DFT results

PET-OMat-S (machine-learned potential) run on TaNb6WC4 (space group P3m1) finished: volume = 14.0 Å³/atom
HSE06 hybrid DFT run on GeTiO3 (space group P4mm), at a pressure of 12 GPa finished: lattice constant a = 3.703 Å, lattice constant c = 4.058 Å, density = 5.028 g/cm³, mean distance to the nearest neighbour = 1.884 Å, shortest distance from Ti to its first shell of neighbours = 1.699 Å, longest distance from Ti to its first shell of neighbours = 1.699 Å
MACE-MPA-0 (machine-learned potential) run on SrCo3O4 (space group Cmmm) finished: shear modulus (Hill average) = 35.21 GPa, Young's modulus (Hill average) = 89.52 GPa, Poisson's ratio (Hill average) = 0.271, longitudinal speed of sound in a polycrystal = 4.900 km/s, transverse speed of sound in a polycrystal = 2.745 km/s, elastic Debye temperature = 372.3 K
r²SCAN+D3(BJ)-ATM run on C4H6N4O3S2 (space group P-1), at 1 GPa finished: calculated smallest direct gap = 3.575 eV
MACE-MPA-0 (machine-learned potential) run on SnHgZn2S4 (space group I-42m) finished: volume = 25.1 Å³/atom
MACE-MPA-0 (machine-learned potential) run on Hg3Sn2Se2Te3 (space group C2/m) finished: volume = 31.2 Å³/atom
DFT (PBEsol) run on SrCaY4O8 (space group Amm2) finished: volume = 14.2 Å³/atom
PET-OMat-S (machine-learned potential) run on GeBiSbSe4, freestanding sheet finished: formation energy = -0.27 eV/atom
DFT-LDA run on SrAuCuGe2 (space group I-4m2) (remark: doubtful: it includes the strain energy of another functional's geometry) finished: formation energy = -0.45 eV/atom
DFT-LDA run on Ni2MnGa (space group I4/mmm) finished: calculated band gap = 0.00 eV; vs observed: Ni2MnGa (phase not stated): band gap = 0 eV (metallic, no gap)
DFT-LDA run on NiCu4S5 (space group I-4) (remark: doubtful: it includes the strain energy of another functional's geometry) finished: formation energy = -0.28 eV/atom
rVV10 run on C7H9NO2S (space group P1) (remark: doubtful: the cell isn't fully relaxed) finished: formation energy = -0.29 eV/atom